Relaxed structures from a DFT study of Ni on Si's site at the threading edge (a-type) dislocation in SiC (P63mc)

They can include metastable forms and reference structures, such as a clean host or a free molecule. Learned potentials proposed many of the starting structures, and made any amorphous part.

The defect in the perfect supercell (C240NiSi239, charge -3, net moment 1 μB), relaxed in r2SCAN:
480
Lattice="15.3883 -15.992 0 15.3883 15.992 0 0 0 10.0766" pbc="T T T"
Si 3.045 0.019 0
C 13.85 -13.327 1.883
C 16.926 -13.308 1.903
C 12.312 -10.661 1.887
C 15.386 -10.656 1.881
C 18.469 -10.655 1.882
C 7.695 -7.997 1.887
C 10.772 -7.996 1.887
C 13.849 -7.993 1.886
C 16.927 -7.993 1.885
C 20.006 -7.992 1.887
C 6.157 -5.333 1.888
C 9.233 -5.331 1.887
C 12.31 -5.329 1.887
C 15.388 -5.329 1.886
C 18.466 -5.329 1.886
C 21.544 -5.329 1.887
C 24.62 -5.331 1.887
C 4.619 -2.67 1.884
C 7.695 -2.666 1.887
C 10.772 -2.665 1.887
C 13.85 -2.664 1.887
C 16.927 -2.664 1.886
C 20.005 -2.664 1.886
C 23.082 -2.665 1.886
C 26.159 -2.667 1.885
C 3.094 -0.01 1.907
C 6.16 -0.001 1.884
C 9.235 0 1.888
C 12.312 0 1.887
C 15.389 0 1.887
C 18.466 0.001 1.887
C 21.542 0 1.887
C 24.619 0 1.886
C 27.693 -0.001 1.881
C 30.76 -0.009 1.903
C 4.615 2.665 1.887
C 7.693 2.665 1.888
C 10.772 2.665 1.888
C 13.85 2.665 1.887
C 16.927 2.665 1.887
C 20.005 2.665 1.887
C 23.083 2.665 1.887
C 26.161 2.665 1.887
C 6.155 5.331 1.888
C 9.232 5.33 1.888
C 12.31 5.33 1.888
C 15.388 5.33 1.887
C 18.466 5.33 1.887
C 21.544 5.33 1.887
C 24.622 5.33 1.887
C 7.694 7.996 1.887
C 10.77 7.994 1.887
C 13.849 7.995 1.888
C 16.927 7.995 1.888
C 20.005 7.995 1.888
C 12.308 10.658 1.887
C 15.388 10.66 1.888
C 18.466 10.661 1.888
C 13.845 13.32 1.882
C 16.927 13.327 1.887
Si 15.398 -14.221 2.529
Si 13.859 -11.559 2.518
Si 16.928 -11.55 2.526
Si 9.235 -8.886 2.518
Si 12.314 -8.889 2.518
Si 15.39 -8.892 2.517
Si 18.466 -8.892 2.519
Si 21.54 -8.89 2.518
Si 7.692 -6.218 2.518
Si 10.771 -6.22 2.518
Si 13.849 -6.222 2.517
Si 16.927 -6.224 2.517
Si 20.006 -6.222 2.518
Si 23.083 -6.221 2.518
Si 9.227 -3.552 2.518
Si 12.308 -3.554 2.518
Si 15.388 -3.556 2.517
Si 18.467 -3.556 2.517
Si 21.547 -3.554 2.517
Si 24.626 -3.552 2.517
Si 6.148 -3.549 2.52
Si 1.538 -0.877 2.531
Si 4.614 -0.888 2.53
Si 7.685 -0.885 2.52
Si 10.767 -0.887 2.518
Si 13.848 -0.888 2.518
Si 16.927 -0.889 2.517
Si 20.007 -0.888 2.517
Si 23.087 -0.887 2.518
Si 26.168 -0.886 2.518
Si 29.238 -0.889 2.526
Si 3.067 1.771 2.531
Si 6.142 1.773 2.521
Si 9.225 1.776 2.519
Si 12.307 1.777 2.518
Si 15.387 1.778 2.518
Si 18.467 1.778 2.518
Si 21.547 1.777 2.518
Si 24.629 1.776 2.518
Si 27.712 1.773 2.518
Si 4.608 4.434 2.52
Si 7.687 4.438 2.519
Si 10.768 4.442 2.518
Si 13.848 4.444 2.518
Si 16.927 4.444 2.518
Si 20.006 4.444 2.518
Si 23.087 4.442 2.518
Si 26.168 4.438 2.518
Si 9.23 7.105 2.518
Si 12.31 7.109 2.518
Si 15.388 7.111 2.518
Si 18.466 7.112 2.518
Si 21.544 7.11 2.518
Si 10.774 9.773 2.518
Si 13.852 9.778 2.519
Si 16.927 9.781 2.519
Si 20.002 9.779 2.519
Si 12.317 12.442 2.519
Si 15.391 12.45 2.52
Si 18.462 12.45 2.521
C 15.385 -14.214 4.412
C 13.852 -11.549 4.413
C 16.928 -11.529 4.398
C 9.234 -8.886 4.413
C 12.311 -8.883 4.412
C 15.387 -8.877 4.411
C 18.468 -8.877 4.412
C 21.543 -8.883 4.413
C 7.696 -6.222 4.413
C 10.773 -6.219 4.413
C 13.849 -6.215 4.412
C 16.927 -6.215 4.412
C 20.006 -6.214 4.412
C 23.081 -6.22 4.412
C 6.159 -3.558 4.413
C 9.235 -3.555 4.413
C 12.311 -3.552 4.412
C 15.388 -3.551 4.412
C 18.466 -3.551 4.412
C 21.543 -3.552 4.412
C 24.618 -3.556 4.412
C 1.536 -0.891 4.415
C 4.63 -0.897 4.405
C 7.699 -0.89 4.413
C 10.775 -0.888 4.413
C 13.851 -0.887 4.412
C 16.927 -0.887 4.412
C 20.003 -0.887 4.412
C 23.079 -0.888 4.412
C 26.153 -0.891 4.411
C 29.22 -0.901 4.398
C 3.077 1.78 4.415
C 6.154 1.775 4.415
C 9.233 1.777 4.414
C 12.311 1.777 4.413
C 15.389 1.778 4.413
C 18.466 1.778 4.413
C 21.543 1.777 4.413
C 24.62 1.777 4.413
C 27.699 1.774 4.413
C 4.615 4.444 4.413
C 7.693 4.441 4.414
C 10.771 4.441 4.413
C 13.85 4.442 4.413
C 16.927 4.442 4.413
C 20.005 4.442 4.413
C 23.083 4.442 4.413
C 26.162 4.441 4.413
C 9.231 7.105 4.413
C 12.31 7.106 4.413
C 15.388 7.107 4.413
C 18.466 7.107 4.413
C 21.544 7.107 4.413
C 10.769 9.768 4.413
C 13.848 9.771 4.414
C 16.927 9.772 4.414
C 20.005 9.772 4.414
C 12.305 12.431 4.412
C 15.386 12.437 4.414
C 18.467 12.439 4.415
Si 13.867 -13.337 5.045
Si 12.322 -10.668 5.038
Si 15.4 -10.668 5.042
Si 18.457 -10.667 5.046
Si 7.697 -7.996 5.037
Si 10.776 -7.998 5.036
Si 13.853 -7.998 5.037
Si 16.928 -8 5.036
Si 20.002 -7.998 5.038
Si 6.155 -5.327 5.039
Si 9.233 -5.33 5.037
Si 12.311 -5.331 5.036
Si 15.389 -5.332 5.035
Si 18.466 -5.332 5.036
Si 21.543 -5.331 5.036
Si 24.621 -5.331 5.036
Si 4.613 -2.654 5.048
Si 7.689 -2.663 5.038
Si 10.769 -2.665 5.037
Si 13.849 -2.666 5.036
Si 16.927 -2.666 5.035
Si 20.006 -2.666 5.036
Si 23.085 -2.665 5.036
Si 26.164 -2.665 5.037
Si 6.143 -0.004 5.048
Si 9.227 -0.001 5.039
Si 12.308 0 5.037
Si 15.388 0 5.036
Si 18.466 0 5.036
Si 21.546 0 5.036
Si 24.626 -0.002 5.037
Si 27.71 -0.007 5.042
Si 4.598 2.656 5.048
Si 7.681 2.66 5.04
Si 10.766 2.664 5.037
Si 13.847 2.666 5.037
Si 16.927 2.667 5.036
Si 20.007 2.666 5.036
Si 23.088 2.664 5.037
Si 26.172 2.659 5.038
Si 6.144 5.324 5.039
Si 9.225 5.327 5.037
Si 12.307 5.331 5.037
Si 15.387 5.334 5.037
Si 18.467 5.334 5.037
Si 21.547 5.332 5.037
Si 24.629 5.328 5.037
Si 7.69 7.993 5.037
Si 10.768 7.995 5.037
Si 13.848 8 5.037
Si 16.927 8.003 5.037
Si 20.006 8.001 5.037
Si 12.309 10.663 5.038
Si 15.388 10.673 5.04
Si 18.465 10.674 5.04
Si 13.849 13.336 5.046
Si 16.925 13.346 5.048
Si 16.925 -13.337 5.081
Si 0.007 0.007 5.081
Si 3.067 0.006 5.083
C 13.849 -13.327 6.927
C 16.932 -13.197 6.882
C 12.309 -10.66 6.926
C 15.375 -10.637 6.927
C 18.485 -10.637 6.93
C 7.696 -8 6.926
C 10.771 -7.995 6.925
C 13.844 -7.985 6.925
C 16.928 -7.989 6.925
C 20.013 -7.983 6.926
C 6.16 -5.341 6.927
C 9.234 -5.332 6.926
C 12.309 -5.326 6.925
C 15.388 -5.327 6.925
C 18.467 -5.326 6.925
C 21.546 -5.325 6.925
C 24.62 -5.333 6.925
C 4.623 -2.688 6.931
C 7.697 -2.667 6.926
C 10.773 -2.664 6.926
C 13.85 -2.664 6.925
C 16.927 -2.663 6.925
C 20.004 -2.663 6.925
C 23.081 -2.664 6.925
C 26.156 -2.669 6.925
C 3.172 -0.054 6.891
C 30.663 -0.069 6.882
C 6.178 0.004 6.932
C 9.244 0.001 6.927
C 12.315 0.001 6.926
C 15.39 0.001 6.925
C 18.465 0.001 6.925
C 21.539 0.001 6.925
C 24.61 0 6.925
C 27.671 -0.001 6.927
C 4.617 2.669 6.927
C 7.696 2.666 6.927
C 10.774 2.665 6.926
C 13.851 2.665 6.926
C 16.927 2.665 6.925
C 20.004 2.666 6.925
C 23.081 2.666 6.925
C 26.158 2.666 6.926
C 6.159 5.333 6.926
C 9.234 5.329 6.926
C 12.311 5.329 6.926
C 15.389 5.329 6.926
C 18.466 5.33 6.926
C 21.544 5.33 6.926
C 24.621 5.33 6.925
C 7.695 7.997 6.926
C 10.77 7.99 6.926
C 13.849 7.992 6.926
C 16.927 7.993 6.926
C 20.005 7.994 6.926
C 12.304 10.647 6.926
C 15.388 10.655 6.927
C 18.466 10.657 6.927
C 13.838 13.296 6.93
C 16.923 13.324 6.928
Si 15.422 -12.45 7.544
Ni 1.53 0.891 7.542
Si 29.264 0.865 7.544
Si 18.432 -12.461 7.552
Si 12.329 -12.448 7.554
Si 10.778 -9.777 7.555
Si 13.854 -9.771 7.553
Si 16.932 -9.784 7.551
Si 20.003 -9.77 7.554
Si 9.234 -7.108 7.556
Si 12.311 -7.106 7.555
Si 15.39 -7.111 7.554
Si 18.467 -7.111 7.554
Si 21.544 -7.105 7.556
Si 4.618 -4.439 7.555
Si 7.69 -4.44 7.555
Si 10.77 -4.441 7.555
Si 13.849 -4.443 7.555
Si 16.927 -4.444 7.555
Si 20.006 -4.443 7.555
Si 23.085 -4.441 7.555
Si 26.163 -4.442 7.554
Si 6.142 -1.769 7.553
Si 9.227 -1.775 7.555
Si 12.308 -1.777 7.556
Si 15.388 -1.777 7.555
Si 18.467 -1.777 7.555
Si 21.546 -1.777 7.555
Si 24.626 -1.776 7.554
Si 27.711 -1.775 7.552
Si 3.069 -1.735 7.551
Si 4.575 0.875 7.552
Si 7.69 0.885 7.555
Si 10.77 0.887 7.556
Si 13.849 0.888 7.556
Si 16.927 0.889 7.556
Si 20.005 0.889 7.555
Si 23.083 0.888 7.555
Si 26.162 0.885 7.554
Si 6.137 3.545 7.555
Si 9.225 3.55 7.557
Si 12.307 3.553 7.556
Si 15.388 3.555 7.556
Si 18.467 3.555 7.556
Si 21.547 3.554 7.556
Si 24.63 3.551 7.556
Si 7.688 6.215 7.556
Si 10.767 6.216 7.556
Si 13.848 6.22 7.556
Si 16.927 6.222 7.556
Si 20.006 6.221 7.556
Si 23.087 6.217 7.556
Si 9.232 8.883 7.556
Si 12.307 8.882 7.556
Si 15.389 8.891 7.556
Si 18.465 8.892 7.557
Si 21.546 8.885 7.556
Si 13.846 11.549 7.554
Si 16.926 11.569 7.555
Si 15.39 14.255 7.552
C 15.392 -12.438 9.448
C 13.848 -9.77 9.449
C 16.928 -9.771 9.449
C 15.388 -7.106 9.45
C 18.467 -7.106 9.45
C 27.699 -1.778 9.449
C 26.157 0.889 9.45
C 29.24 0.886 9.448
C 12.312 -12.438 9.451
C 18.467 -12.434 9.452
C 10.772 -9.773 9.451
C 20.009 -9.768 9.45
C 9.233 -7.108 9.451
C 12.309 -7.105 9.451
C 21.546 -7.104 9.451
C 4.618 -4.446 9.452
C 7.694 -4.443 9.451
C 10.771 -4.441 9.451
C 13.849 -4.441 9.45
C 16.927 -4.441 9.45
C 20.005 -4.441 9.45
C 23.083 -4.441 9.45
C 26.16 -4.443 9.45
C 3.079 -1.777 9.453
C 6.155 -1.777 9.451
C 9.233 -1.776 9.451
C 12.311 -1.776 9.451
C 15.388 -1.776 9.451
C 18.466 -1.776 9.45
C 21.543 -1.776 9.45
C 24.621 -1.776 9.45
C 4.617 0.887 9.453
C 7.698 0.889 9.452
C 10.774 0.888 9.452
C 13.851 0.888 9.451
C 16.927 0.889 9.451
C 20.004 0.889 9.451
C 23.081 0.889 9.451
C 6.155 3.554 9.452
C 9.234 3.553 9.452
C 12.311 3.553 9.451
C 15.389 3.553 9.451
C 18.466 3.553 9.451
C 21.543 3.553 9.451
C 24.621 3.554 9.451
C 7.695 6.22 9.452
C 10.772 6.217 9.451
C 13.85 6.217 9.451
C 16.927 6.218 9.451
C 20.005 6.218 9.451
C 23.083 6.218 9.451
C 9.233 8.884 9.451
C 12.309 8.881 9.452
C 15.388 8.882 9.452
C 18.466 8.883 9.452
C 21.545 8.882 9.452
C 13.847 11.543 9.45
C 16.927 11.549 9.452
C 15.385 14.212 9.452
C 1.545 0.885 9.576
Si 16.935 -13.367 10.072
Si 13.869 -13.338 10.066
Si 12.317 -10.668 10.073
Si 15.393 -10.679 10.068
Si 18.465 -10.676 10.07
Si 7.694 -7.996 10.075
Si 10.773 -7.998 10.074
Si 13.85 -8.002 10.073
Si 16.928 -8.006 10.072
Si 20.005 -8.002 10.074
Si 6.15 -5.327 10.075
Si 9.229 -5.329 10.074
Si 12.308 -5.332 10.074
Si 15.388 -5.335 10.073
Si 18.467 -5.335 10.073
Si 21.546 -5.332 10.074
Si 24.626 -5.33 10.074
Si 4.603 -2.655 10.071
Si 7.683 -2.66 10.074
Si 10.766 -2.664 10.074
Si 13.847 -2.666 10.074
Si 16.927 -2.667 10.074
Si 20.007 -2.666 10.074
Si 23.088 -2.664 10.074
Si 26.17 -2.661 10.073
Si 0.038 0.014 10.072
Si 6.138 0.006 10.071
Si 9.225 0.002 10.075
Si 12.307 0.001 10.075
Si 15.387 0 10.074
Si 18.467 0 10.074
Si 21.547 0.001 10.074
Si 24.629 0.002 10.074
Si 27.717 0.005 10.069
Si 4.598 2.655 10.07
Si 7.684 2.663 10.074
Si 10.767 2.665 10.075
Si 13.848 2.666 10.075
Si 16.927 2.666 10.074
Si 20.007 2.666 10.074
Si 23.087 2.665 10.074
Si 26.171 2.663 10.073
Si 6.149 5.324 10.074
Si 9.229 5.328 10.075
Si 12.309 5.331 10.075
Si 15.388 5.333 10.075
Si 18.466 5.333 10.075
Si 21.545 5.332 10.074
Si 24.625 5.329 10.074
Si 7.694 7.994 10.074
Si 10.772 7.995 10.075
Si 13.85 7.999 10.075
Si 16.927 8.001 10.075
Si 20.004 8 10.075
Si 12.316 10.664 10.074
Si 15.391 10.67 10.074
Si 18.463 10.67 10.074
Si 13.862 13.335 10.07
Si 16.927 13.347 10.07

The defect in the perfect supercell (C240NiSi239, charge -3, net moment 1 μB), relaxed in r2SCAN:
480
Lattice="15.3883 -15.992 0 15.3883 15.992 0 0 0 10.0766" pbc="T T T"
Ni 15.386 15.989 0.023
C 13.848 -13.322 1.887
C 16.929 -13.322 1.887
C 12.31 -10.654 1.888
C 15.388 -10.658 1.884
C 18.467 -10.654 1.888
C 7.696 -7.996 1.887
C 10.772 -7.992 1.888
C 13.85 -7.992 1.887
C 16.927 -7.992 1.887
C 20.005 -7.992 1.888
C 6.158 -5.332 1.887
C 9.234 -5.329 1.887
C 12.311 -5.328 1.887
C 15.388 -5.328 1.887
C 18.465 -5.328 1.887
C 21.542 -5.329 1.887
C 24.619 -5.332 1.887
C 4.619 -2.667 1.884
C 7.696 -2.666 1.887
C 10.773 -2.664 1.887
C 13.85 -2.664 1.887
C 16.927 -2.664 1.887
C 20.003 -2.664 1.887
C 23.08 -2.666 1.887
C 26.158 -2.667 1.884
C 3.082 -0.001 1.887
C 6.161 -0.002 1.888
C 9.236 0 1.888
C 12.312 0.001 1.887
C 15.388 0.001 1.887
C 18.465 0.001 1.887
C 21.541 0 1.888
C 24.616 -0.002 1.888
C 27.695 0 1.886
C 4.615 2.665 1.887
C 7.694 2.664 1.888
C 10.772 2.665 1.887
C 13.85 2.666 1.887
C 16.927 2.666 1.887
C 20.005 2.665 1.887
C 23.083 2.664 1.888
C 26.161 2.665 1.887
C 6.154 5.331 1.888
C 9.231 5.329 1.888
C 12.31 5.33 1.888
C 15.388 5.331 1.887
C 18.467 5.33 1.887
C 21.546 5.329 1.888
C 24.623 5.331 1.888
C 7.692 7.996 1.887
C 10.769 7.993 1.888
C 13.848 7.995 1.888
C 16.928 7.995 1.888
C 20.008 7.993 1.888
C 12.305 10.656 1.888
C 15.388 10.661 1.887
C 18.471 10.656 1.888
C 13.847 13.322 1.886
C 16.93 13.322 1.887
C 0.001 0.001 2.017
Si 15.388 -14.25 2.504
Si 13.851 -11.564 2.511
Si 16.925 -11.565 2.511
Si 9.236 -8.887 2.518
Si 12.312 -8.889 2.518
Si 15.388 -8.893 2.515
Si 18.465 -8.889 2.518
Si 21.541 -8.887 2.518
Si 7.692 -6.218 2.517
Si 10.771 -6.219 2.518
Si 13.85 -6.222 2.517
Si 16.927 -6.222 2.517
Si 20.006 -6.22 2.518
Si 23.084 -6.218 2.517
Si 9.229 -3.552 2.517
Si 12.309 -3.554 2.517
Si 15.388 -3.554 2.517
Si 18.467 -3.554 2.517
Si 21.548 -3.552 2.517
Si 6.148 -3.55 2.515
Si 24.629 -3.55 2.515
Si 1.509 -0.872 2.503
Si 4.602 -0.883 2.511
Si 7.688 -0.887 2.518
Si 10.769 -0.887 2.518
Si 13.849 -0.888 2.517
Si 16.928 -0.888 2.517
Si 20.007 -0.887 2.518
Si 23.089 -0.887 2.517
Si 26.175 -0.883 2.511
Si 29.268 -0.871 2.503
Si 3.062 1.768 2.513
Si 6.144 1.774 2.516
Si 9.228 1.777 2.518
Si 12.309 1.778 2.518
Si 15.388 1.779 2.518
Si 18.468 1.778 2.518
Si 21.549 1.777 2.518
Si 24.633 1.774 2.516
Si 27.715 1.768 2.513
Si 4.608 4.435 2.516
Si 7.688 4.44 2.517
Si 10.769 4.444 2.517
Si 13.849 4.446 2.517
Si 16.928 4.446 2.517
Si 20.008 4.443 2.517
Si 23.088 4.44 2.517
Si 26.168 4.435 2.516
Si 9.232 7.107 2.518
Si 12.311 7.112 2.518
Si 15.388 7.114 2.517
Si 18.466 7.112 2.518
Si 21.545 7.107 2.518
Si 10.774 9.776 2.518
Si 13.852 9.783 2.516
Si 16.925 9.783 2.516
Si 20.002 9.776 2.518
Si 12.323 12.447 2.511
Si 18.454 12.447 2.511
Si 15.388 12.455 2.513
C 15.388 -14.197 4.423
C 13.849 -11.541 4.408
C 16.928 -11.541 4.408
C 9.235 -8.885 4.413
C 12.311 -8.88 4.413
C 15.388 -8.879 4.411
C 18.466 -8.88 4.413
C 21.542 -8.885 4.413
C 7.697 -6.22 4.412
C 10.773 -6.217 4.412
C 13.85 -6.216 4.412
C 16.927 -6.216 4.412
C 20.004 -6.217 4.412
C 23.08 -6.22 4.412
C 6.16 -3.556 4.411
C 9.236 -3.553 4.412
C 12.312 -3.552 4.412
C 15.388 -3.551 4.412
C 18.465 -3.552 4.412
C 21.541 -3.553 4.412
C 24.617 -3.556 4.411
C 1.555 -0.898 4.423
C 4.624 -0.892 4.408
C 7.698 -0.889 4.413
C 10.774 -0.888 4.413
C 13.85 -0.887 4.413
C 16.926 -0.887 4.413
C 20.003 -0.887 4.413
C 23.079 -0.889 4.413
C 26.153 -0.892 4.408
C 29.222 -0.898 4.423
C 3.075 1.775 4.413
C 6.154 1.776 4.413
C 9.233 1.777 4.413
C 12.311 1.778 4.413
C 15.388 1.778 4.413
C 18.466 1.778 4.413
C 21.544 1.777 4.413
C 24.623 1.776 4.413
C 27.702 1.775 4.413
C 4.615 4.442 4.413
C 7.692 4.441 4.413
C 10.771 4.442 4.413
C 13.849 4.443 4.413
C 16.927 4.443 4.413
C 20.006 4.442 4.413
C 23.085 4.441 4.413
C 26.162 4.442 4.413
C 9.23 7.106 4.413
C 12.31 7.107 4.413
C 15.388 7.108 4.413
C 18.467 7.107 4.413
C 21.546 7.106 4.413
C 10.768 9.77 4.413
C 13.849 9.773 4.413
C 16.928 9.773 4.413
C 20.009 9.769 4.413
C 12.304 12.433 4.407
C 15.388 12.44 4.413
C 18.473 12.432 4.408
Si 13.86 -13.328 5.041
Si 16.916 -13.328 5.041
Si 12.318 -10.666 5.037
Si 15.388 -10.666 5.035
Si 18.459 -10.666 5.037
Si 7.698 -7.997 5.036
Si 10.775 -7.997 5.036
Si 13.851 -7.998 5.036
Si 16.926 -7.999 5.036
Si 20.002 -7.997 5.036
Si 6.155 -5.329 5.036
Si 9.233 -5.33 5.036
Si 12.311 -5.331 5.036
Si 15.388 -5.332 5.036
Si 18.465 -5.331 5.036
Si 21.544 -5.33 5.036
Si 24.622 -5.329 5.036
Si 4.612 -2.663 5.035
Si 7.691 -2.665 5.036
Si 10.77 -2.665 5.036
Si 13.849 -2.665 5.036
Si 16.927 -2.665 5.036
Si 20.006 -2.665 5.036
Si 23.086 -2.665 5.036
Si 26.165 -2.663 5.035
Si 0 0 5.036
Si 3.071 -0.009 5.041
Si 6.147 -0.003 5.037
Si 9.229 -0.001 5.037
Si 12.309 0.001 5.036
Si 15.388 0.001 5.036
Si 18.468 0.001 5.036
Si 21.548 -0.001 5.037
Si 24.63 -0.003 5.037
Si 27.706 -0.009 5.041
Si 4.602 2.657 5.04
Si 7.685 2.662 5.037
Si 10.767 2.666 5.037
Si 13.848 2.668 5.036
Si 16.928 2.668 5.036
Si 20.009 2.666 5.036
Si 23.092 2.662 5.037
Si 26.175 2.658 5.04
Si 6.147 5.326 5.037
Si 9.227 5.33 5.037
Si 12.309 5.334 5.037
Si 15.388 5.336 5.036
Si 18.468 5.334 5.037
Si 21.549 5.33 5.037
Si 24.63 5.326 5.037
Si 7.691 7.995 5.036
Si 10.769 7.999 5.037
Si 13.849 8.005 5.037
Si 16.927 8.004 5.037
Si 20.007 7.998 5.037
Si 12.311 10.669 5.037
Si 15.388 10.677 5.04
Si 18.466 10.668 5.037
Si 13.846 13.336 5.041
Si 16.931 13.336 5.041
C 13.849 -13.316 6.917
C 16.928 -13.316 6.917
C 12.31 -10.657 6.925
C 15.388 -10.655 6.923
C 18.467 -10.657 6.925
C 7.696 -7.997 6.925
C 10.772 -7.993 6.925
C 13.849 -7.992 6.925
C 16.927 -7.992 6.925
C 20.005 -7.993 6.925
C 6.158 -5.333 6.925
C 9.234 -5.329 6.925
C 12.311 -5.328 6.925
C 15.388 -5.328 6.925
C 18.466 -5.328 6.925
C 21.543 -5.329 6.925
C 24.619 -5.333 6.925
C 4.621 -2.668 6.923
C 7.697 -2.666 6.925
C 10.773 -2.664 6.925
C 13.85 -2.663 6.925
C 16.927 -2.663 6.925
C 20.003 -2.664 6.925
C 23.08 -2.666 6.925
C 26.156 -2.668 6.923
C 0 0 6.926
C 3.087 -0.005 6.917
C 6.159 0 6.925
C 9.236 0 6.925
C 12.312 0.001 6.925
C 15.388 0.001 6.925
C 18.465 0.001 6.925
C 21.541 0 6.925
C 24.618 0 6.925
C 27.69 -0.005 6.917
C 4.614 2.664 6.928
C 7.693 2.665 6.926
C 10.772 2.666 6.926
C 13.85 2.666 6.925
C 16.927 2.666 6.925
C 20.005 2.665 6.926
C 23.083 2.665 6.926
C 26.162 2.665 6.928
C 6.154 5.33 6.926
C 9.232 5.329 6.925
C 12.31 5.33 6.926
C 15.388 5.331 6.926
C 18.467 5.33 6.926
C 21.545 5.329 6.925
C 24.623 5.331 6.926
C 7.693 7.995 6.925
C 10.77 7.993 6.925
C 13.849 7.996 6.926
C 16.928 7.996 6.926
C 20.007 7.993 6.925
C 12.308 10.658 6.925
C 15.388 10.662 6.928
C 18.469 10.658 6.925
C 13.841 13.32 6.916
C 16.936 13.32 6.916
Si 12.323 -12.445 7.571
Si 15.388 -12.449 7.559
Si 18.454 -12.445 7.571
Si 10.777 -9.775 7.558
Si 13.852 -9.778 7.557
Si 16.925 -9.778 7.557
Si 20 -9.775 7.558
Si 9.234 -7.107 7.556
Si 12.312 -7.109 7.556
Si 15.388 -7.11 7.556
Si 18.465 -7.109 7.556
Si 21.543 -7.107 7.556
Si 4.613 -4.438 7.557
Si 7.692 -4.441 7.556
Si 10.771 -4.442 7.556
Si 13.849 -4.443 7.556
Si 16.927 -4.443 7.556
Si 20.006 -4.442 7.556
Si 23.085 -4.441 7.556
Si 26.164 -4.438 7.557
Si 3.068 -1.772 7.559
Si 6.149 -1.776 7.557
Si 9.23 -1.777 7.556
Si 12.309 -1.776 7.556
Si 15.388 -1.776 7.556
Si 18.467 -1.776 7.556
Si 21.547 -1.776 7.556
Si 24.628 -1.776 7.557
Si 27.709 -1.772 7.559
Si 1.542 0.89 7.587
Si 4.604 0.882 7.571
Si 7.688 0.886 7.558
Si 10.769 0.889 7.557
Si 13.849 0.89 7.556
Si 16.928 0.89 7.556
Si 20.007 0.889 7.557
Si 23.089 0.886 7.558
Si 26.173 0.882 7.571
Si 29.235 0.891 7.587
Si 6.145 3.548 7.559
Si 24.632 3.549 7.559
Si 9.227 3.552 7.557
Si 12.308 3.556 7.556
Si 15.388 3.557 7.556
Si 18.468 3.556 7.556
Si 21.55 3.552 7.557
Si 7.689 6.217 7.557
Si 10.769 6.22 7.557
Si 13.849 6.224 7.557
Si 16.928 6.224 7.557
Si 20.008 6.22 7.557
Si 23.088 6.217 7.557
Si 9.232 8.886 7.556
Si 12.309 8.89 7.558
Si 15.388 8.895 7.559
Si 18.468 8.889 7.558
Si 21.545 8.886 7.556
Si 13.85 11.563 7.571
Si 16.927 11.563 7.571
Si 15.389 14.21 7.586
C 15.388 -12.43 9.447
C 3.084 -1.781 9.447
C 27.693 -1.781 9.447
C 1.66 0.96 9.403
C 29.114 0.962 9.401
C 15.389 14.068 9.4
C 12.302 -12.408 9.458
C 18.474 -12.409 9.458
C 10.766 -9.759 9.451
C 13.849 -9.765 9.451
C 16.928 -9.765 9.451
C 20.011 -9.76 9.452
C 9.232 -7.102 9.451
C 12.31 -7.103 9.451
C 15.388 -7.102 9.451
C 18.467 -7.103 9.451
C 21.545 -7.103 9.451
C 4.622 -4.447 9.451
C 7.696 -4.442 9.451
C 10.773 -4.44 9.451
C 13.85 -4.439 9.451
C 16.927 -4.439 9.451
C 20.004 -4.44 9.451
C 23.081 -4.442 9.451
C 26.155 -4.446 9.451
C 6.161 -1.779 9.451
C 9.236 -1.777 9.451
C 12.312 -1.776 9.451
C 15.388 -1.775 9.451
C 18.465 -1.776 9.451
C 21.54 -1.777 9.451
C 24.616 -1.779 9.451
C 4.645 0.882 9.458
C 7.708 0.888 9.452
C 10.777 0.889 9.451
C 13.851 0.889 9.451
C 16.926 0.889 9.451
C 19.999 0.888 9.451
C 23.069 0.888 9.451
C 26.131 0.882 9.458
C 6.158 3.555 9.453
C 9.234 3.552 9.451
C 12.311 3.553 9.451
C 15.388 3.553 9.451
C 18.465 3.553 9.451
C 21.543 3.552 9.451
C 24.619 3.556 9.453
C 7.694 6.22 9.452
C 10.769 6.214 9.452
C 13.849 6.216 9.452
C 16.928 6.216 9.452
C 20.008 6.214 9.451
C 23.082 6.22 9.452
C 9.231 8.882 9.451
C 12.303 8.871 9.451
C 15.388 8.88 9.453
C 18.474 8.871 9.452
C 21.546 8.882 9.451
C 13.829 11.526 9.459
C 16.948 11.526 9.459
Si 13.859 -13.364 10.065
Si 16.917 -13.365 10.066
Si 12.307 -10.66 10.075
Si 15.388 -10.677 10.07
Si 18.469 -10.66 10.075
Si 7.694 -7.996 10.074
Si 10.769 -7.994 10.074
Si 13.85 -8 10.074
Si 16.927 -8 10.074
Si 20.007 -7.994 10.075
Si 6.151 -5.328 10.074
Si 9.23 -5.328 10.074
Si 12.31 -5.331 10.074
Si 15.388 -5.332 10.074
Si 18.467 -5.331 10.074
Si 21.547 -5.328 10.074
Si 24.626 -5.328 10.074
Si 4.602 -2.658 10.07
Si 7.689 -2.662 10.074
Si 10.77 -2.664 10.074
Si 13.849 -2.665 10.074
Si 16.928 -2.665 10.074
Si 20.007 -2.664 10.074
Si 23.088 -2.662 10.074
Si 26.175 -2.657 10.07
Si 3.038 0.01 10.066
Si 6.156 0.002 10.075
Si 9.234 0.001 10.075
Si 12.311 0.001 10.075
Si 15.388 0.001 10.075
Si 18.466 0.001 10.075
Si 21.543 0.001 10.075
Si 24.62 0.002 10.075
Si 27.738 0.011 10.065
Si 4.602 2.658 10.071
Si 7.689 2.663 10.074
Si 10.77 2.666 10.074
Si 13.849 2.667 10.074
Si 16.928 2.667 10.074
Si 20.007 2.666 10.074
Si 23.088 2.663 10.074
Si 26.174 2.658 10.071
Si 6.151 5.328 10.074
Si 9.23 5.328 10.075
Si 12.31 5.332 10.075
Si 15.388 5.334 10.075
Si 18.467 5.332 10.074
Si 21.547 5.329 10.075
Si 24.625 5.328 10.074
Si 7.694 7.996 10.074
Si 10.771 7.994 10.075
Si 13.85 8.001 10.074
Si 16.927 8.001 10.074
Si 20.006 7.993 10.075
Si 12.311 10.657 10.075
Si 15.389 10.676 10.071
Si 18.466 10.657 10.075
Si 13.878 13.353 10.065
Si 16.899 13.352 10.065
